Computed values

Task: estimate the DFT (PBEsol) result for Ni3PtSr2 [R-3m].
Answer: elastic constant C33 168.4 GPa, elastic constant C44 41.84 GPa, ν_VRH 0.319, polycrystalline longitudinal elastic wave velocity v_l 4.190 km/s, polycrystalline transverse sound velocity 2.161 km/s and Debye temperature derived from elastic moduli 280.4 K

Task: estimate the DFT (PBEsol) result for PRhF6 [R-3] (remark: without LO-TO splitting).
Answer: highest Γ-point phonon frequency 766 1/cm

Q: What does LAK give for Pd4Nb [I4/m] (remark: doubtful: it includes the strain energy of another functional's geometry)?
A: The ΔH_f is -0.24 eV atom⁻¹.

Task: estimate the DFT (PBEsol) result for CaLiTeI [R3m].
Answer: low-frequency dielectric constant 6.2

Q: What does r2SCAN meta-GGA give for Ni4Pd3Co [P4/mmm]?
A: The electronic density of states near the Fermi level (within about 0.2 eV) is 1.122 states/eV per atom, the degree of spin polarisation around E_F is -73.24 % and the largest atomic spin magnetic moment is 2.074 μB.

Task: estimate the DFT-LDA result for GeSiCSn [Cc] (at 10 GPa).
Answer: calculated bandgap energy 0.00 eV

Q: What does DFT-LDA give for ZnAgF3 [Pm-3m]?
A: The ΔH_f is -1.95 eV atom⁻¹.

Task: estimate the rVV10 result for MnSr2O2Cl2 [I4/mmm] (remark: without LO-TO splitting).
Answer: highest Γ-point phonon frequency 493 1/cm

Q: What does DFT (PBEsol) give for MgSn5 [P-6m2]?
A: The electronic density of states near the Fermi level (within about 0.2 eV) is 0.510 states/eV per atom, the direction-averaged ω_p is 8.461 eV, the ab-plane unscreened plasma frequency is 9.052 eV, the bare c-axis plasma frequency ω_p,c is 7.134 eV, the (ρλ)_avg over directions is 8.398 10⁻¹⁶ Ω m² and the bulk resistivity × MFP, basal plane is 7.616 10⁻¹⁶ Ω m².

Task: estimate the PET-MAD-S 1.6 (machine-learned potential) result for Be2NaRbP2 [P4mm] (remark: without LO-TO splitting).
Answer: highest Γ-point phonon frequency 561 1/cm

Task: estimate the r2SCAN meta-GGA result for Ca4SnP [P4/mmm].
Answer: phonon-limited in-plane resistivity ρ_ab at 300 K 51.33 μΩ·cm, e-ph resistivity at 300 K (I ∥ c) 34.79 μΩ·cm, electron-phonon interaction constant lambda 0.217 and electronic MFP λ_e (T = 300 K) 8.765 nm

Task: estimate the r2SCAN meta-GGA result for Ga4P3As [P3m1] ((11-20)-plane biaxial strain: +1%, cell clamped out of plane).
Answer: minimum optical phonon frequency ω_min at the Γ point (imaginary modes negative) 59.80 1/cm, relative permittivity ε_r (electronic contribution, averaged over directions) 9.717 and mean long-wavelength refractive index 3.117

Task: estimate the HSE06 hybrid DFT result for NaCd2InSe3S [Cm].
Answer: atomic volume 28.8 Å³ per atom

Task: estimate the SevenNet-l3i5 (machine-learned potential) result for PtCo4Hf [F-43m].
Answer: ΔH_f -0.39 eV atom⁻¹

Q: What does PET-MAD-S 1.6 (machine-learned potential) give for SnPb6Se7 [R-3m]?
A: The ΔH_f is -0.65 eV atom⁻¹.

Q: What does DFT (PBEsol) give for Ba2InO3Br [P4/nmm] (+1% biaxial strain in the (001) plane) (remark: without LO-TO splitting)?
A: The highest Γ-point phonon frequency is 574 1/cm.